{"formula": "Mg-substituted polar orthorhombic ZrO2 with Mg on 3.12% of cation sites and 1.56% of the O sites vacant to compensate it", "case": "clamped to the polar phase's (111) plane at -2% biaxial strain, in its own lowest orientation, one quasi-random Zr31MgO63 cell", "xc": "HSE06 on r2SCAN+rVV10 geometries", "remark": "not checked against measurements", "highest filled level relative to the polar Pca21 film's (aligned at the anions) [eV]": 0.00, "lowest empty level relative to the polar Pca21 film's (aligned at the anions) [eV]": 0.00}
{"formula": "HfO2 with the monoclinic P21/c crystal structure", "case": "clamped to the polar phase's (101) plane at -3% biaxial strain, in its own lowest orientation", "xc": "HSE06 on r2SCAN+rVV10 geometries", "remark": "not checked against measurements; the monoclinic phase is strongly distorted", "highest filled level relative to the polar Pca21 film's (aligned at the anions) [eV]": -0.06, "lowest empty level relative to the polar Pca21 film's (aligned at the anions) [eV]": 0.04}
{"formula": "tetragonal (P42/nmc) Hf0.5Zr0.5O2 with Ge on 6.25% of the cation sites", "case": "clamped to the polar phase's (111) plane at +2% biaxial strain, in its own lowest orientation, one quasi-random Hf15Zr15Ge2O64 cell", "xc": "HSE06 on r2SCAN+rVV10 geometries", "remark": "not checked against measurements; the tetragonal cell is distorted, and is tetragonal only on average", "highest filled level relative to the polar Pca21 film's (aligned at the anions) [eV]": -0.07, "lowest empty level relative to the polar Pca21 film's (aligned at the anions) [eV]": 0.21}
{"formula": "t-HfO2:Ca (P42/nmc) with 3.12% Ca on the cation sublattice and 1.56% charge-compensating V_O on the O sublattice", "case": "clamped to the polar phase's (111) plane at -3% biaxial strain, in its own lowest orientation, one quasi-random Hf31CaO63 cell", "xc": "HSE06 on r2SCAN+rVV10 geometries", "remark": "not checked against measurements; the tetragonal cell is distorted, and is tetragonal only on average", "highest filled level relative to the polar Pca21 film's (aligned at the anions) [eV]": -0.05, "lowest empty level relative to the polar Pca21 film's (aligned at the anions) [eV]": 0.21}
{"formula": "tetragonal (P42/nmc) Hf0.5Zr0.5O2 with Sc on 6.25% of the cation sites and compensating vacancies on 1.56% of the O sites", "case": "clamped to the polar phase's (001) plane at -1% biaxial strain, in its own lowest orientation, one quasi-random Hf15Zr15Sc2O63 cell", "xc": "HSE06 on r2SCAN+rVV10 geometries", "remark": "not checked against measurements", "highest filled level relative to the polar Pca21 film's (aligned at the anions) [eV]": -0.11, "lowest empty level relative to the polar Pca21 film's (aligned at the anions) [eV]": 0.49}
{"formula": "tetragonal polymorph of ZrO2 (P42/nmc)", "case": "clamped to the polar phase's (111) plane at +2% biaxial strain, in its own lowest orientation", "xc": "HSE06 on r2SCAN+rVV10 geometries", "remark": "not checked against measurements", "highest filled level relative to the polar Pca21 film's (aligned at the anions) [eV]": -0.21, "lowest empty level relative to the polar Pca21 film's (aligned at the anions) [eV]": -0.03}
{"formula": "Al-doped m-HfO2 (P21/c), 6.25 cat% Al, with 1.56% compensating O vacancies", "case": "clamped to the polar phase's (001) plane at 0% biaxial strain, in its own lowest orientation, one quasi-random Hf30Al2O63 cell", "xc": "HSE06 on r2SCAN+rVV10 geometries", "remark": "not checked against measurements", "highest filled level relative to the polar Pca21 film's (aligned at the anions) [eV]": -0.02, "lowest empty level relative to the polar Pca21 film's (aligned at the anions) [eV]": 0.29}
{"formula": "titanium-doped Hf0.5Zr0.5O2, antipolar orthorhombic phase (Pbca), dopant concentration 6.25% of cation sites", "case": "clamped to the polar phase's (111) plane at +3% biaxial strain, in its own lowest orientation, one quasi-random Hf15Zr15Ti2O64 cell", "xc": "HSE06 on r2SCAN+rVV10 geometries", "remark": "not checked against measurements", "highest filled level relative to the polar Pca21 film's (aligned at the anions) [eV]": 0.03, "lowest empty level relative to the polar Pca21 film's (aligned at the anions) [eV]": -0.22}